Within HSE06, Au on Si's site next to In on Si's site in diamond cubic Si (Fd-3m) (in its lowest form at each charge) (remark: the spin is unsure) is found to have a transition level above the valence band top at a hydrostatic volume change of -1.5% (+1/0) of 0.225 eV, a transition level above the valence band top at a hydrostatic volume change of +1.5% (+1/0) of 0.218 eV, a transition level above the valence band top at -2% biaxial strain in the (001) plane in the most favourable orientation (+1/0) of 0.216 eV, a transition level above the valence band top at +2% biaxial strain in the (001) plane in the most favourable orientation (+1/0) of 0.110 eV, a transition level above the valence band top at -1% strain under uniaxial stress along [110] in the most favourable orientation (+1/0) of 0.151 eV and a transition level above the valence band top at +1% strain under uniaxial stress along [110] in the most favourable orientation (+1/0) of 0.219 eV. Within HSE06, a W–O defect pair (W_In–O_i) in bixbyite In2O3 (Ia-3) (most stable configuration of each charge state) (remark: not checked against measurements) is found to have a transition level above the valence band top at a hydrostatic volume change of -1.5% (+3/+1) of 1.058 eV, a transition level above the valence band top at a hydrostatic volume change of +1.5% (+3/+1) of 1.155 eV, a transition level above the valence band top at -2% biaxial strain in the (001) plane in the most favourable orientation (+3/+1) of 1.038 eV, a transition level above the valence band top at +2% biaxial strain in the (001) plane in the most favourable orientation (+3/+1) of 1.153 eV, a transition level above the valence band top at -1% strain under uniaxial stress along [110] in the most favourable orientation (+3/+1) of 1.081 eV and a transition level above the valence band top at +1% strain under uniaxial stress along [110] in the most favourable orientation (+3/+1) of 1.111 eV. A Bi substitutional on In (BiIn) in cubic InP (F-43m) (most stable configuration of each charge state) was studied in HSE06, where its transition level above the valence band top at a hydrostatic volume change of -1.5% (+1/0) equals 0.753 eV, its transition level above the valence band top at a hydrostatic volume change of +1.5% (+1/0) equals 0.725 eV, its transition level above the valence band top at -2% biaxial strain in the (001) plane (+1/0) equals 0.677 eV, its transition level above the valence band top at +2% biaxial strain in the (001) plane (+1/0) equals 0.590 eV, its transition level above the valence band top at -1% strain under uniaxial stress along [110] (+1/0) equals 0.690 eV and its transition level above the valence band top at +1% strain under uniaxial stress along [110] (+1/0) equals 0.700 eV. Within HSE06, a Sn–Sn defect pair (SnHf–SnHf) in baddeleyite-type HfO2 (most stable configuration of each charge state) (remark: the supercell may bias an open shell's anisotropy; not checked against measurements) is found to have a transition level above the valence band top at a hydrostatic volume change of -1.5% (+1/0) of 0.207 eV, a transition level above the valence band top at a hydrostatic volume change of +1.5% (+1/0) of 0.245 eV, a transition level above the valence band top at -2% biaxial strain in the (001) plane (+1/0) of 0.216 eV, a transition level above the valence band top at +2% biaxial strain in the (001) plane (+1/0) of 0.278 eV, a transition level above the valence band top at -1% strain under uniaxial stress along [100] (+1/0) of 0.224 eV and a transition level above the valence band top at +1% strain under uniaxial stress along [100] (+1/0) of 0.222 eV. Within HSE06, Ga on Mg's site next to interstitial H in MgO (Fm-3m) (in its lowest form at each charge) (remark: not checked against measurements) is found to have a transition level above the valence band top at a hydrostatic volume change of -1.5% (0/-2) of 6.353 eV, a transition level above the valence band top at a hydrostatic volume change of +1.5% (0/-2) of 6.129 eV, a transition level above the valence band top at -2% biaxial strain in the (001) plane in the most favourable orientation (0/-2) of 6.418 eV, a transition level above the valence band top at -1% strain under uniaxial stress along [110] in the most favourable orientation (0/-2) of 6.265 eV and a transition level above the valence band top at +1% strain under uniaxial stress along [110] in the most favourable orientation (0/-2) of 6.157 eV. Within HSE06, a Fe–Li defect pair (Fe_Ga–Li_i) in hexagonal GaN (most stable configuration of each charge state) (remark: not checked against measurements) is found to have a transition level above the valence band top at a hydrostatic volume change of -1.5% (+1/0) of 2.011 eV, a transition level above the valence band top at a hydrostatic volume change of +1.5% (+1/0) of 1.960 eV, a transition level above the valence band top at -2% biaxial strain in the (001) plane (+1/0) of 1.937 eV, a transition level above the valence band top at +2% biaxial strain in the (001) plane (+1/0) of 1.877 eV, a transition level above the valence band top at -1% strain under uniaxial stress along [100] in the most favourable orientation (+1/0) of 1.937 eV and a transition level above the valence band top at +1% strain under uniaxial stress along [100] in the most favourable orientation (+1/0) of 1.943 eV. Within HSE06, a fluorine divacancy (VF–VF) in fluorite CaF2 (most stable configuration of each charge state) (remark: the supercell may bias an open shell's anisotropy; a doubtful electronic state; not checked against measurements) is found to have a transition level above the valence band top at a hydrostatic volume change of -1.5% (0/-1) of 8.601 eV, a transition level above the valence band top at a hydrostatic volume change of +1.5% (0/-1) of 8.495 eV, a transition level above the valence band top at -2% biaxial strain in the (001) plane in the most favourable orientation (0/-1) of 8.606 eV, a transition level above the valence band top at +2% biaxial strain in the (001) plane in the most favourable orientation (0/-1) of 8.360 eV, a transition level above the valence band top at -1% strain under uniaxial stress along [110] in the most favourable orientation (0/-1) of 8.550 eV and a transition level above the valence band top at +1% strain under uniaxial stress along [110] in the most favourable orientation (0/-1) of 8.524 eV. A S–vacancy defect pair (SC–VSi) in 4H-SiC (P6_3mc) (most stable configuration of each charge state) was studied in HSE06 (remark: the spin is unsure; its two charges lie on unlike sites or axes; not checked against measurements), where its transition level above the valence band top at a hydrostatic volume change of -1.5% (+1/0) equals 1.322 eV, its transition level above the valence band top at a hydrostatic volume change of +1.5% (+1/0) equals 1.356 eV, its transition level above the valence band top at -2% biaxial strain in the (001) plane (+1/0) equals 1.267 eV, its transition level above the valence band top at +2% biaxial strain in the (001) plane (+1/0) equals 1.187 eV, its transition level above the valence band top at -1% strain under uniaxial stress along [100] in the most favourable orientation (+1/0) equals 1.290 eV and its transition level above the valence band top at +1% strain under uniaxial stress along [100] in the most favourable orientation (+1/0) equals 1.321 eV. Nb on Zr's site next to Sr on Zr's site in monoclinic ZrO2 (P21/c) (in its lowest form at each charge) was studied in HSE06 (remark: the pair may not be bound; the supercell may bias an open shell's anisotropy; not checked against measurements), where its transition level above the valence band top at a hydrostatic volume change of -1.5% (-2/-3) equals 4.986 eV, its transition level above the valence band top at a hydrostatic volume change of +1.5% (-2/-3) equals 4.819 eV, its transition level above the valence band top at +2% biaxial strain in the (001) plane (-2/-3) equals 4.736 eV, its transition level above the valence band top at -1% strain under uniaxial stress along [100] (-2/-3) equals 4.949 eV and its transition level above the valence band top at +1% strain under uniaxial stress along [100] (-2/-3) equals 4.840 eV. An Al–F defect pair (AlSi–FO) in zircon (ZrSiO4) (most stable configuration of each charge state) was studied in HSE06 (remark: the supercell may bias an open shell's anisotropy; not checked against measurements), where its transition level above the valence band top at a hydrostatic volume change of -1.5% (0/-1) equals 6.267 eV, its transition level above the valence band top at a hydrostatic volume change of +1.5% (0/-1) equals 6.049 eV, its transition level above the valence band top at -2% biaxial strain in the (001) plane (0/-1) equals 6.364 eV, its transition level above the valence band top at +2% biaxial strain in the (001) plane (0/-1) equals 5.956 eV, its transition level above the valence band top at -1% strain under uniaxial stress along [100] in the most favourable orientation (0/-1) equals 6.218 eV and its transition level above the valence band top at +1% strain under uniaxial stress along [100] in the most favourable orientation (0/-1) equals 6.121 eV. Within HSE06, a S–Sn defect pair (SO–SnSi) in quartz (SiO2) (P3_221) (most stable configuration of each charge state) (remark: the supercell may bias an open shell's anisotropy; not checked against measurements) is found to have a transition level above the valence band top at a hydrostatic volume change of -1.5% (+1/0) of 1.290 eV, a transition level above the valence band top at a hydrostatic volume change of +1.5% (+1/0) of 1.184 eV, a transition level above the valence band top at -2% biaxial strain in the (001) plane (+1/0) of 1.363 eV, a transition level above the valence band top at +2% biaxial strain in the (001) plane (+1/0) of 1.090 eV, a transition level above the valence band top at -1% strain under uniaxial stress along [100] in the most favourable orientation (+1/0) of 1.277 eV and a transition level above the valence band top at +1% strain under uniaxial stress along [100] in the most favourable orientation (+1/0) of 1.198 eV. Within HSE06, a Hf–Hf defect pair (HfAl–HfAl) in alpha-Al2O3 (most stable configuration of each charge state) (remark: the spin is unsure; the supercell may bias an open shell's anisotropy; its two charges lie on unlike sites or axes; not checked against measurements) is found to have a transition level above the valence band top at a hydrostatic volume change of -1.5% (+1/0) of 6.154 eV, a transition level above the valence band top at a hydrostatic volume change of +1.5% (+1/0) of 6.052 eV, a transition level above the valence band top at -2% biaxial strain in the (001) plane (+1/0) of 5.821 eV, a transition level above the valence band top at +2% biaxial strain in the (001) plane (+1/0) of 6.134 eV, a transition level above the valence band top at -1% strain under uniaxial stress along [100] in the most favourable orientation (+1/0) of 6.033 eV and a transition level above the valence band top at +1% strain under uniaxial stress along [100] in the most favourable orientation (+1/0) of 6.065 eV. A Mn substitutional on Al (MnAl) in rhombohedral LaAlO3 (most stable configuration of each charge state) was studied in HSE06 (remark: rough, as the host's stress is far from linear; the supercell may bias an open shell's anisotropy; not checked against measurements), where its transition level above the valence band top at a hydrostatic volume change of -1.5% (0/-1) equals 3.718 eV, its transition level above the valence band top at a hydrostatic volume change of +1.5% (0/-1) equals 3.440 eV, its transition level above the valence band top at +2% biaxial strain in the (001) plane (0/-1) equals 3.173 eV, its transition level above the valence band top at -1% strain under uniaxial stress along [100] in the most favourable orientation (0/-1) equals 3.563 eV and its transition level above the valence band top at +1% strain under uniaxial stress along [100] in the most favourable orientation (0/-1) equals 3.527 eV. A Pt substitutional on Ga (PtGa) in zinc-blende GaAs (most stable configuration of each charge state) was studied in HSE06 (remark: the spin is unsure), where its transition level above the valence band top at a hydrostatic volume change of -1.5% (+1/0) equals 0.204 eV, its transition level above the valence band top at a hydrostatic volume change of +1.5% (+1/0) equals 0.193 eV, its transition level above the valence band top at -2% biaxial strain in the (001) plane in the most favourable orientation (+1/0) equals 0.395 eV, its transition level above the valence band top at +2% biaxial strain in the (001) plane in the most favourable orientation (+1/0) equals 0.173 eV and its transition level above the valence band top at -1% strain under uniaxial stress along [110] in the most favourable orientation (+1/0) equals 0.204 eV. Within HSE06, a Mg–Zr defect pair (MgAl–ZrAl) in wurtzite AlN (P6_3mc) (most stable configuration of each charge state) (remark: not checked against measurements) is found to have a transition level above the valence band top at a hydrostatic volume change of -1.5% (0/-1) of 5.052 eV, a transition level above the valence band top at a hydrostatic volume change of +1.5% (0/-1) of 4.992 eV, a transition level above the valence band top at -2% biaxial strain in the (001) plane (0/-1) of 5.328 eV, a transition level above the valence band top at +2% biaxial strain in the (001) plane (0/-1) of 4.736 eV, a transition level above the valence band top at -1% strain under uniaxial stress along [100] in the most favourable orientation (0/-1) of 5.072 eV and a transition level above the valence band top at +1% strain under uniaxial stress along [100] in the most favourable orientation (0/-1) of 4.969 eV. A Hf–Li defect pair (HfGa–LiGa) in β-Ga2O3 (most stable configuration of each charge state) was studied in HSE06 (remark: the supercell may bias an open shell's anisotropy; its two charges lie on unlike sites or axes; not checked against measurements), where its transition level above the valence band top at a hydrostatic volume change of -1.5% (+1/0) equals 0.871 eV, its transition level above the valence band top at a hydrostatic volume change of +1.5% (+1/0) equals 0.853 eV, its transition level above the valence band top at -2% biaxial strain in the (001) plane (+1/0) equals 0.816 eV, its transition level above the valence band top at +2% biaxial strain in the (001) plane (+1/0) equals 0.840 eV, its transition level above the valence band top at -1% strain under uniaxial stress along [100] (+1/0) equals 0.852 eV and its transition level above the valence band top at +1% strain under uniaxial stress along [100] (+1/0) equals 0.874 eV. A Be–vacancy defect pair (BeB–VB) in cubic BAs (F-43m) (most stable configuration of each charge state) was studied in HSE06 (remark: the spin is unsure; the pair may not be bound; not checked against measurements), where its transition level above the valence band top at a hydrostatic volume change of -1.5% (-1/-2) equals 1.054 eV, its transition level above the valence band top at a hydrostatic volume change of +1.5% (-1/-2) equals 1.066 eV, its transition level above the valence band top at -2% biaxial strain in the (001) plane in the most favourable orientation (-1/-2) equals 1.064 eV, its transition level above the valence band top at +2% biaxial strain in the (001) plane in the most favourable orientation (-1/-2) equals 0.893 eV, its transition level above the valence band top at -1% strain under uniaxial stress along [110] in the most favourable orientation (-1/-2) equals 0.957 eV and its transition level above the valence band top at +1% strain under uniaxial stress along [110] in the most favourable orientation (-1/-2) equals 0.993 eV. A vanadium substitutional on Hf in HfSiO4 (I4_1/amd) (most stable configuration of each charge state) was studied in HSE06 (remark: the supercell may bias an open shell's anisotropy; not checked against measurements), where its transition level above the valence band top at a hydrostatic volume change of -1.5% (0/-1) equals 2.653 eV, its transition level above the valence band top at a hydrostatic volume change of +1.5% (0/-1) equals 2.408 eV, its transition level above the valence band top at -2% biaxial strain in the (001) plane (0/-1) equals 2.667 eV, its transition level above the valence band top at +2% biaxial strain in the (001) plane (0/-1) equals 2.404 eV, its transition level above the valence band top at -1% strain under uniaxial stress along [100] in the most favourable orientation (0/-1) equals 2.538 eV and its transition level above the valence band top at +1% strain under uniaxial stress along [100] in the most favourable orientation (0/-1) equals 2.480 eV.